crystal & symmetry & case & theory & remark & result \\
\hline
Cs2MgPbCl6 & Fm-3m & - & r2SCAN & - & E$_{form}$ -2.0 eV atom⁻¹ \\
2H-YCuO2 & P63/mmc & - & MS-B86bl & - & atomic volume 16 A^3/atom \\
AlIn$_{2}$ScN$_{4}$ & I$\bar{4}$ & - & PBEsol & without LO-TO splitting & maximum zone-center phonon frequency (no LO-TO splitting) 650 cm⁻¹ \\
Ni2Al & Fd-3m & - & optB88-vdW & - & atomic volume 12 A^3/atom \\
Zn$_{2}$Pb$_{4}$Se$_{5}$Te & P$\bar{3}$m1 & - & PBEsol & without LO-TO splitting & maximum zone-center phonon frequency (no LO-TO splitting) 158 cm⁻¹ \\
Ga$_{2}$PdPtTi$_{2}$ & P$\bar{6}$m2 & at 4 GPa & r2SCAN & - & density of states N(E) averaged over approximately E$_{F}$ ± 0.2 eV 0.569 states/eV per atom \\
Ti$_{6}$N & P$\bar{3}$1m & +1.5% (0001) biaxial strain, out-of-plane dimension fixed & WC & - & density of states N(E) averaged over approximately E$_{F}$ ± 0.2 eV 0.937 states/eV per atom \\
BiGaO2S & P4mm & - & PBEsol & - & compression modulus 106 GPa \\